DFT results

| formula | case | functional | remark | lg of the substrate-to-substrate uptake rate ratio, Mo(110) divided by HfO<sub>2</sub>, T = 250 °C |
|---|---|---|---|---|
| bare Mo(110) surface relative to amorphous HfO<sub>2</sub> with 6.7 OH nm⁻² | initial uptake of MoCl5 after the inhibitor (dimethylamino)trimethylsilane (100 Pa; a full layer wherever it stays), under 10 Pa of precursor | transition-state theory on optB88-vdW//r²SCAN+rVV10 (no better than guessing on published processes) | r2SCAN+rVV10 missed its lab check on sticking probabilities; first steps on ideal surfaces, not a film's selectivity; one patch of a glass that a learned potential made; this approach missed its lab check on selectivity; uptake on Mo(110) may be too high | 4.5 |